{"formula": "second transition structure along the aqueous reaction pathway for water-induced Ga–P scission in GaP modeled as a Ga(OH)2(H2O)-PH2 cluster", "case": "1 further explicit water, in pure water, hydrolysis; at this point: Ga-P breaks", "xc": "ωB97M-V/SMD//B3LYP-D4", "Wiberg bond index (WBI) for the Ga-P bond to the departing group": 0.17, "net atomic charge of the gallium centre from intrinsic atomic orbitals [e]": 1.32, "partial charge on the leaving phosphorus from intrinsic atomic orbital analysis [e]": 0.10}
{"formula": "second reaction intermediate in the oxidation of the Ga–P bond of a Ga(OH)2(H2O)-PH2 cluster (model of GaP) by H2O2 in water", "case": "3 further explicit waters, etchant at 1 mol/L, multistep oxidation; at this point: with the bond whole and a new group other than water on the metal", "xc": "ωB97M-V/SMD//B3LYP-D4", "Wiberg bond index (WBI) for the Ga-P bond to the departing group": 0.44, "net atomic charge of the gallium centre from intrinsic atomic orbitals [e]": 1.20, "partial charge on the leaving phosphorus from intrinsic atomic orbital analysis [e]": 0.24}